Computed values

compound & symmetry & case & theory & remark & result \\
\hline
gallium zinc oxide (amorphous, 2 Ga per 1 Zn) & - & Zn atom (bonded to 4 O; 3.24 Å from the defect) at interstitial H (charge -1; as a hydroxyl; nearest metals Ga at 2.5 Å, Zn at 2.5 Å, Ga at 2.5 Å, Ga at 2.7 Å and Ga at 2.8 Å) & LAK on r2SCAN geometries & such values missed their lab check; a learned potential made the glass; metals trap two of the electrons & QCC C_Q for Zn-67 23.5 MHz \\
alpha-NbO$_{2}$ & - & lithium interstitial & r²SCAN & - & Li–O nearest-neighbour bond length for charge +1 1.85 Å \\
F at the Σ7 (0001) twist grain boundary in hcp Ru & - & most stable site, one solute atom per 1.33 nm² & r²SCAN & - & distance from the F solute to the nearest Ru atom 2.08 Å; Bader charge on the F solute atom -0.71 e; V$_{Voronoi}$ of the F solute 14.7 Å3 \\
non-crystalline In–Ga–Zn oxide with [In]:[Ga]:[Zn] = 2:1:3 & - & Zn atom (bonded to 4 O and 1 H; to 4 O without the defect; 1.86 Å from the defect) at interstitial H (charge -1; as H on metal; nearest metals Zn at 1.7 Å, Zn at 1.9 Å, Zn at 2.5 Å, Zn at 2.8 Å and Zn at 3.1 Å) & r²SCAN & such values missed their lab check; a learned potential made the glass; usually not the lowest form at this charge; includes a lasting rearrangement of the glass & QCC C_Q for Zn-67 17.6 MHz; asymmetry parameter of the nuclear quadrupole interaction 0.68 \\
clean (10-10) surface of AlN & - & Cl atom (bonded to Si, and to Al of the surface) of intact adsorbed SiHCl3, adsorbed at an areal density of 1.08/nm² & HSE06 ΔSCF on r2SCAN+rVV10 geometries & not checked against measurements; partly dissociated, with a bond stretched by over 18%; at best metastable, as a reacted form is lower & ΔBE(Cl 2p3/2) vs. Cl bonded to Si in SiHCl$_{3}$(g) -2.40 eV \\
ordered Hf$_{0.5}$Zr$_{0.5}$O$_{2}$ & Pc, No. 7 & complex of aluminum incorporated on the zirconium sublattice and titanium incorporated on the hafnium sublattice, polar orthorhombic phase, Hf and Zr in alternate (001) planes, charge 0, spin 1/2, about C1 symmetry, nucleus: O with 1 Al at 1.98 Å, 1 Zr at 2.03 Å and 1 Hf at 2.14 Å, 2.47 Å from the atom with the most spin & r2SCAN on HSE06 geometries & a lower, rearranged state exists & C$_{Q}$(¹⁷O) -1.37 MHz; ∫(ρ↑ − ρ↓) dV over the atom's Voronoi cell 0.121 electrons \\
protonolysis reaction Al(CH$_{3}$)$_{3}$(g) + PH$_{3}$(g) → Al(CH$_{3}$)$_{2}$(PH$_{2}$)(g) + CH$_{4}$(g) & - & - & transition-state theory with Eckart tunneling on ωB97M-V//ωB97X-D3(BJ) & this method missed its lab check on rates & high-pressure-limit log₁₀(reaction efficiency per collision) at 100 °C -17.1; high-pressure-limit log₁₀(reaction efficiency per collision) at 200 °C -14.5; high-pressure-limit log₁₀(reaction efficiency per collision) at 300 °C -12.6; high-pressure-limit log₁₀(reaction efficiency per collision) at 400 °C -11.3 \\
freestanding (001)-oriented monoclinic Hf$_{0.5}$Zr$_{0.5}$O$_{2}$ (P21/c) thin film with a thickness of 6 cation layers & - & Hf–Zr plane-alternated film, 2×1 periodicity, bare, 1 Ba_Hf and 1 V_O per cell of area 53 Å², dopants in the middle layers & one-shot HSE06 on r2SCAN+rVV10 orbitals and geometries & not checked against measurements; the k-mesh can miss a band edge & IP (face with the higher vacuum level prior to doping) 8.00 eV; ionization energy of the face with the lower pre-doping vacuum level 8.12 eV; EA on the side with the higher vacuum level before dopant incorporation 3.26 eV; EA, face with the lower undoped vacuum level 3.38 eV; calculated band gap (counting any surface states) 4.74 eV \\
(0001)-oriented hexagonal La$_{2}$O$_{3}$ with a hydroxylated surface carrying 10.0 OH sites per nm² & - & O atom (in C6H17N2OZr; bonded to H and Zr, and to La of the surface; accepting an H bond from O) of the adsorbed product of the step O-Zr(NEtMe)3* + H2O → O-Zr(NEtMe)2(OH)* + HNEtMe (earlier: Zr(NEtMe)4 binds at O-H and loses NEtMe as HNEtMe), adsorbed at an areal density of 0.83/nm² & r2SCAN+rVV10 & one of several forms of this termination; the surface is metastable, as it has a lower form; the product may have lower forms & length of the O–H bond 0.96 Å; length of the O–Zr bond 2.12 Å; O–La bond length to the surface 2.63 Å; H···acceptor distance of the hydrogen bond accepted from O 1.92 Å; vertical position with respect to the top non-H surface atom prior to adsorption 0.7 Å \\
Cu & Fm-3m, No. 225 & Ni_Cu-C_i pair, 108-site supercell, pair separation 3.13 Å, 3 common host neighbors, C coordinated by 6 Cu & PBEsol on rescaled r2SCAN geometries & not checked against measurements; may not be converged with the k-mesh & E$_{b}$ (positive if bound) -0.043 eV \\
one added water molecule (whole or as two hydroxyls) in amorphous Ga-Zn oxide (Ga:Zn = 1:2) & - & mean over sites beside voids & HSE06 & a learned potential made the glass; not checked against measurements, and a related check on crystals missed & ΔE(molecule → 2 OH) -0.43 eV \\
singly charged C$_{4}$H$_{5}$O$_{5}$ anion in the aqueous phase & - & singlet, protonated at alcohol O and carboxyl O; ligand, in any protonation state: L-malate & ωB97M-V/SMD//B3LYP-D4 with no outer waters & - & most negative IAO atomic charge among the donor atoms -0.76 e; q$_{IAO}$(most positive H) 0.428 e \\
initially bare ZrN(100), after replacing 2.4 N per nm² by 2 O each & - & removal of one surface atom as NO(g), 0.84 nm² cell & r2SCAN+rVV10 & not checked against measurements; a rebuilt layer, which a real surface needn't reach; an upper bound & ΔE$_{removal}$ at the most favorable site found, with any ligands drawn from the surface 8.69 eV \\
alpha-Al2O3 & R-3c & Bi on Al's site, charge +2 & HSE06 & - & on-site force constant of Bi along the softest direction 37.3 eV/Å²; intermediate principal on-site spring constant k$_{mid}$ of bismuth 45.7 eV/Å²; on-site IFC of Bi (stiffest axis) 45.7 eV/Å² \\
a shorted capacitor of polar (Pca21) HfO2 (001) between Ti-ended TiN(111) electrodes & - & 8 cation planes thick, rock-salt TiN strained to fit the film, abrupt single-domain model, polarization counted from cubic fluorite, with 1 O removed for each outermost cation at its top interface, at the bottom electrode & spin-polarized r2SCAN+rVV10 on geometries relaxed without spin & the same calculation in r2SCAN+rVV10 missed its lab check; electrons in the film probably pin an interface's barrier; includes any change in the interface's bonding & n-type SBH difference between polarization states (away from minus toward the electrode) -0.32 eV \\
rocksalt PbSe & - & germanium incorporated on the lead sublattice & DD-RSH-CAM & this method missed its lab check & only stable charge state q 0.00 e \\